Simulation summary

DFT-PBEsol run on (100)-oriented intermetallic V₃W₃Mo₂ surface [#71], 6.1 Å film (remark: doubtful: the cells may differ in a second way, such as a distortion that only some of them made, so their differences needn't come from the stated change) finished: surface energy = 3.67 J/m²
DFT-r2SCAN run on (100)-oriented intermetallic LaSc₂Ga₄ surface [#71], 6.1 Å film finished: surface energy = 1.34 J/m²
DFT-HSE06 run on (101)-oriented intermetallic Hf₄TiZn₅ surface [#123], 9.5 Å film finished: surface energy = 2.09 J/m²
WC run on Pd2AsTe [P-6m2], (11-20) surface, 6.0 Å film (remark: doubtful: it includes the strain energy of another functional's geometry) finished: surface energy = 0.80 J/m²
optB88-vdW run on Pd₅Se₂ (palladium selenide) [#15], (001)-oriented surface, 13.6 Å film (remark: doubtful: it includes the strain energy of another functional's geometry) finished: surface energy = 0.97 J/m²
r2SCAN+rVV10 run on (100)-oriented intermetallic TiPdNiAu surface [#119], 5.8 Å film finished: surface energy = 2.42 J/m²
DFT-r2SCAN run on (010)-oriented intermetallic Sc₃Cu surface [#71], 9.5 Å film finished: surface energy = 1.18 J/m²
DFT-r2SCAN run on (010)-oriented intermetallic Ba₃Ag₂Sn₂ surface [#12], 9.9 Å film finished: surface energy = 0.63 J/m²